Calculated properties

Calculations on wurtzite ZnO containing 25 at.% calcium relative to total cations ((0001) film, in-plane biaxial strain +2%, a single quasi-random Zn36Ca12O48 configuration) with r²SCAN+rVV10 (remark: this method missed its lab check) yield an optical permittivity perpendicular to c of 3.98 and an optical permittivity along c of 3.95. With GGA-PBEsol, we obtain for Sr/Ge co-substituted wurtzite GaN with cation-site fractions of 4.17% Sr and 4.17% Ge (fully relaxed, single Ga44Sr2Ge2N48 SQS) (remark: the same calculation in r2SCAN+rVV10 missed its lab check) an optical permittivity perpendicular to c of 6.02 and an optical permittivity along c of 6.18.